{"formula": "SnZr3O8", "sg": "P1", "case": "temperature: 300", "xc": "r2SCAN meta-GGA", "maximum directional lattice thermal conductivity at 300 K from the Boltzmann transport equation with r2SCAN [W/mK]": 7.55, "average LTC at 300 K excluding isotope scattering, from r2SCAN Boltzmann transport calculations [W/mK]": 6.82, "relative weight of four-phonon processes in the scattering of heat-conducting phonons at 300 K (r2SCAN Boltzmann transport) [%]": 3.8, "r2SCAN BTE mean free path Λ50 at 50% thermal conductivity accumulation at 300 K [nm]": 34.7, "r2SCAN phonon thermal conductivity in the a direction at 300 K from Boltzmann transport theory [W/mK]": 7.44, "lattice thermal conductivity along the b axis at 300 K (BTE, r2SCAN) [W/mK]": 6.71}
{"formula": "Sc2ZnS4", "sg": "Fd-3m", "xc": "r²SCAN+rVV10", "maximum directional lattice thermal conductivity at 300 K from the Boltzmann transport equation with r2SCAN [W/mK]": 9.62}
{"formula": "kermesite (Sb2OS2)", "xc": "r²SCAN+rVV10", "maximum directional lattice thermal conductivity at 300 K from the Boltzmann transport equation with r2SCAN [W/mK]": 4.31}
{"formula": "PtCs2C2", "sg": "P-3m1", "xc": "r2SCAN meta-GGA", "maximum directional lattice thermal conductivity at 300 K from the Boltzmann transport equation with r2SCAN [W/mK]": 15.45, "κL/κL,bulk for a grain size of 50 nm (r2SCAN, 300 K) [%]": 74.1}
{"formula": "spinel In2CdS4", "xc": "r²SCAN+rVV10", "maximum directional lattice thermal conductivity at 300 K from the Boltzmann transport equation with r2SCAN [W/mK]": 6.16}
{"formula": "AlGaP2", "sg": "P-4m2", "xc": "r2SCAN meta-GGA", "maximum directional lattice thermal conductivity at 300 K from the Boltzmann transport equation with r2SCAN [W/mK]": 57.28, "lattice thermal conductivity enhancement on isotopic purification at 300 K (r2SCAN) [%]": 2.8}
{"formula": "ZnMg8N6", "sg": "P63/mcm", "xc": "r2SCAN meta-GGA", "maximum directional lattice thermal conductivity at 300 K from the Boltzmann transport equation with r2SCAN [W/mK]": 8.42}
{"formula": "Pt2CuSe4", "sg": "Fd-3m", "case": "temperature: 300", "xc": "r²SCAN+rVV10", "remark": "without scattering by electrons; metallic, and in good metals electrons carry most of the heat; the lattice part leaves out scattering by electrons, so may be too high", "maximum directional lattice thermal conductivity at 300 K from the Boltzmann transport equation with r2SCAN [W/mK]": 7.19, "average LTC at 300 K excluding isotope scattering, from r2SCAN Boltzmann transport calculations [W/mK]": 7.28, "r2SCAN phonon thermal conductivity in the a direction at 300 K from Boltzmann transport theory [W/mK]": 7.19, "lattice thermal conductivity along the b axis at 300 K (BTE, r2SCAN) [W/mK]": 7.19, "c-axis phonon thermal conductivity κph at T = 300 K (Boltzmann transport equation, r²SCAN meta-GGA) [W/mK]": 7.19}
{"formula": "ZnMgSi2As4", "sg": "I-4", "xc": "r2SCAN meta-GGA", "maximum directional lattice thermal conductivity at 300 K from the Boltzmann transport equation with r2SCAN [W/mK]": 16.41}
{"formula": "Cd2CaSe3", "sg": "Imm2", "xc": "r²SCAN+rVV10", "maximum directional lattice thermal conductivity at 300 K from the Boltzmann transport equation with r2SCAN [W/mK]": 2.94}
{"formula": "CdGeAsP", "sg": "I212121", "xc": "r2SCAN meta-GGA", "maximum directional lattice thermal conductivity at 300 K from the Boltzmann transport equation with r2SCAN [W/mK]": 8.60}
{"formula": "ScY3S6", "sg": "R3", "xc": "r2SCAN meta-GGA", "maximum directional lattice thermal conductivity at 300 K from the Boltzmann transport equation with r2SCAN [W/mK]": 4.95}
{"formula": "langasite-type NbGa3Sr3Si2O14", "xc": "r2SCAN meta-GGA", "maximum directional lattice thermal conductivity at 300 K from the Boltzmann transport equation with r2SCAN [W/mK]": 2.51}
{"formula": "Mg2PN3", "sg": "Cmc21", "xc": "r2SCAN meta-GGA", "maximum directional lattice thermal conductivity at 300 K from the Boltzmann transport equation with r2SCAN [W/mK]": 30.62}
{"formula": "ZnMg4Te5", "sg": "R3m", "xc": "r²SCAN+rVV10", "maximum directional lattice thermal conductivity at 300 K from the Boltzmann transport equation with r2SCAN [W/mK]": 9.13}
{"formula": "Al2Si2O7", "sg": "C2/c", "case": "temperature: 300, grain: 1", "xc": "r²SCAN+rVV10", "maximum directional lattice thermal conductivity at 300 K from the Boltzmann transport equation with r2SCAN [W/mK]": 23.16, "average LTC at 300 K excluding isotope scattering, from r2SCAN Boltzmann transport calculations [W/mK]": 21.11, "relative weight of four-phonon processes in the scattering of heat-conducting phonons at 300 K (r2SCAN Boltzmann transport) [%]": 8.4, "r2SCAN BTE mean free path Λ50 at 50% thermal conductivity accumulation at 300 K [nm]": 137.1, "r2SCAN phonon thermal conductivity in the a direction at 300 K from Boltzmann transport theory [W/mK]": 20.77, "lattice thermal conductivity along the b axis at 300 K (BTE, r2SCAN) [W/mK]": 19.23}
{"formula": "BiRbO2", "sg": "C2/c", "xc": "r²SCAN+rVV10", "maximum directional lattice thermal conductivity at 300 K from the Boltzmann transport equation with r2SCAN [W/mK]": 3.81}
{"formula": "SrP2", "sg": "P21/c", "xc": "r2SCAN meta-GGA", "maximum directional lattice thermal conductivity at 300 K from the Boltzmann transport equation with r2SCAN [W/mK]": 1.63}
{"formula": "half-Heusler ZrIrAs", "sg": "F-43m", "xc": "r2SCAN meta-GGA", "maximum directional lattice thermal conductivity at 300 K from the Boltzmann transport equation with r2SCAN [W/mK]": 12.48}
{"formula": "CuSbS2", "sg": "Pnma", "xc": "r²SCAN+rVV10", "maximum directional lattice thermal conductivity at 300 K from the Boltzmann transport equation with r2SCAN [W/mK]": 4.81}
{"formula": "ZnNa2Se2", "sg": "Ibam", "xc": "r²SCAN+rVV10", "maximum directional lattice thermal conductivity at 300 K from the Boltzmann transport equation with r2SCAN [W/mK]": 1.54}
{"formula": "SnMgCs2Te4", "sg": "I-42m", "xc": "r²SCAN+rVV10", "maximum directional lattice thermal conductivity at 300 K from the Boltzmann transport equation with r2SCAN [W/mK]": 1.52, "relative increase in κph at T = 300 K with all elements monoisotopic (r²SCAN including dispersion forces) [%]": 1.7}
{"formula": "BeHgTe2", "sg": "I-42d", "xc": "r2SCAN meta-GGA", "maximum directional lattice thermal conductivity at 300 K from the Boltzmann transport equation with r2SCAN [W/mK]": 1.73}
{"formula": "SnMgRb2Te4", "sg": "I-42m", "xc": "r²SCAN+rVV10", "maximum directional lattice thermal conductivity at 300 K from the Boltzmann transport equation with r2SCAN [W/mK]": 1.78}
{"formula": "Be3ZnTe4", "sg": "I-42m", "case": "temperature: 300", "xc": "r²SCAN+rVV10", "maximum directional lattice thermal conductivity at 300 K from the Boltzmann transport equation with r2SCAN [W/mK]": 23.87, "average LTC at 300 K excluding isotope scattering, from r2SCAN Boltzmann transport calculations [W/mK]": 25.81, "relative weight of four-phonon processes in the scattering of heat-conducting phonons at 300 K (r2SCAN Boltzmann transport) [%]": 7.1, "r2SCAN BTE mean free path Λ50 at 50% thermal conductivity accumulation at 300 K [nm]": 165.3, "r2SCAN phonon thermal conductivity in the a direction at 300 K from Boltzmann transport theory [W/mK]": 23.87, "lattice thermal conductivity along the b axis at 300 K (BTE, r2SCAN) [W/mK]": 23.87}
{"formula": "chalcopyrite CuAlSe2", "sg": "I-42d", "xc": "r2SCAN meta-GGA", "maximum directional lattice thermal conductivity at 300 K from the Boltzmann transport equation with r2SCAN [W/mK]": 6.04, "average LTC at 300 K excluding isotope scattering, from r2SCAN Boltzmann transport calculations [W/mK]": 5.77, "relative weight of four-phonon processes in the scattering of heat-conducting phonons at 300 K (r2SCAN Boltzmann transport) [%]": 14.6, "r2SCAN BTE mean free path Λ50 at 50% thermal conductivity accumulation at 300 K [nm]": 144.3, "r2SCAN phonon thermal conductivity in the a direction at 300 K from Boltzmann transport theory [W/mK]": 5.56, "lattice thermal conductivity along the b axis at 300 K (BTE, r2SCAN) [W/mK]": 5.56}
{"formula": "Sn2TiO4", "sg": "P42/mbc", "case": "temperature: 300", "xc": "r2SCAN meta-GGA", "maximum directional lattice thermal conductivity at 300 K from the Boltzmann transport equation with r2SCAN [W/mK]": 5.68, "average LTC at 300 K excluding isotope scattering, from r2SCAN Boltzmann transport calculations [W/mK]": 3.38, "relative weight of four-phonon processes in the scattering of heat-conducting phonons at 300 K (r2SCAN Boltzmann transport) [%]": 12.9, "r2SCAN BTE mean free path Λ50 at 50% thermal conductivity accumulation at 300 K [nm]": 25.4, "r2SCAN phonon thermal conductivity in the a direction at 300 K from Boltzmann transport theory [W/mK]": 2.19, "lattice thermal conductivity along the b axis at 300 K (BTE, r2SCAN) [W/mK]": 2.19}
{"formula": "GaSc3S6", "sg": "R3", "xc": "r2SCAN meta-GGA", "maximum directional lattice thermal conductivity at 300 K from the Boltzmann transport equation with r2SCAN [W/mK]": 1.57}
{"formula": "CuSe3Br", "sg": "Pmna", "xc": "r²SCAN+rVV10", "maximum directional lattice thermal conductivity at 300 K from the Boltzmann transport equation with r2SCAN [W/mK]": 1.38}
{"formula": "Mo2Bi3SbO12", "sg": "P1", "xc": "r2SCAN meta-GGA", "maximum directional lattice thermal conductivity at 300 K from the Boltzmann transport equation with r2SCAN [W/mK]": 1.76}
{"formula": "AlSc3O6", "sg": "R-3", "xc": "r2SCAN meta-GGA", "maximum directional lattice thermal conductivity at 300 K from the Boltzmann transport equation with r2SCAN [W/mK]": 18.21}
{"formula": "Mg3Ti2O7", "sg": "Cmc21", "xc": "r2SCAN meta-GGA", "maximum directional lattice thermal conductivity at 300 K from the Boltzmann transport equation with r2SCAN [W/mK]": 4.07}